Computed values

Rh on Ga2AsSb(001)
functional: r2SCAN with HSE06 band edges
remark: this method failed a lab check: a barrier's change between two contacts on one III–V crystal; this method failed a lab check: a barrier's change between two nitrides or other such compounds on Si or Ge
electron barrier: 0.215 eV
hole barrier: 0.197 eV

Ga2AsP (100) [zincblende (110)] contacted by Co2FeAl (110)
functional: r2SCAN+rVV10 with HSE06 band edges
remark: this method failed a lab check: a barrier's change between two metals on one substrate
electron barrier: 0.689 eV
hole barrier: 1.07 eV

1L PdSe2 in contact with Ti2CCl2
functional: r2SCAN+rVV10 with HSE06 band edges
remark: this method failed a lab check: a barrier's change between two contacts, against spectra
electron barrier: 0.988 eV
hole barrier: 1.26 eV

ScTaO4 (010) contacted by NbGa3 (101)
functional: r2SCAN+rVV10 with HSE06 band edges
remark: this method failed a lab check: a barrier's change between two metals on one substrate
electron barrier: 1.12 eV
hole barrier: 4.67 eV